Within LDA+U, a neutral O vacancy (site 3 of 4) in NaNpCO5 [Pmn21] (32-atom cell) is found to have a net spin moment of the cell of 10 μB and a largest spin moment on one atom of 2.683 μB. VMoNi8 [P4/m] was studied in r2SCAN, where its density equals 9.259 g/cm³, its mean distance to the nearest neighbour equals 2.474 Å, its lattice constant a equals 5.631 Å, its lattice constant c equals 3.486 Å, its mean distance from Mo to its 12 nearest neighbours equals 2.517 Å and its mean distance from V to its 12 nearest neighbours equals 2.489 Å. Within PBEsol, a neutral Iᵢ center in trigonal KGeO₆I [P312, trigonal] (54-atom cell) (remark: doubtful: the moment doesn't fit the electron count, so bands are partly filled on this k-mesh) is found to have a net spin moment of the cell of 0.682 μB and a largest spin moment on one atom of 0.044 μB. In2Ga2AsSb3 [P3m1] was studied in HSE06 (remark: doubtful: it includes the strain energy of another functional's geometry), where its formation energy equals -0.20 eV/atom.